First-principles data

| crystal | symmetry | method | calculated Eg^dir [eV] |
|---|---|---|---|
| SrNaSCl | No. 123 | hybrid DFT (HSE06) | 4.04 |